With RPBE//rev-vdW-DF2, we obtain for the elementary step NH₂* + * → NH* + H* on tetragonal MoSi₂(112) with Si termination (remark: not checked against measurements) a reaction energy E_rxn, non-interacting separate adsorbates of 0.11 eV.
Calculations on CCN(ads) → C2(ads) + N(ads) on the Ru(0001) surface with r2SCAN+rVV10//rev-vdW-DF2 (remark: not checked against measurements) yield a reaction energy E_rxn, non-interacting separate adsorbates of -1.16 eV.
Calculations on SiH₂OH(ads) → SiHOH(ads) + H(ads) on the W(110) surface with optB88-vdW//rev-vdW-DF2 (remark: not checked against measurements) yield a reaction energy E_rxn, non-interacting separate adsorbates of -0.38 eV.
With rev-vdW-DF2, we obtain for AlH₃Br(ads) → AlH₃(ads) + Br(ads) on the Mo(110) surface (remark: this method puts whole depositions too far uphill; a bond is so stretched that an adsorbate may be little more than its pieces) a reaction energy E_rxn, non-interacting separate adsorbates of -0.30 eV.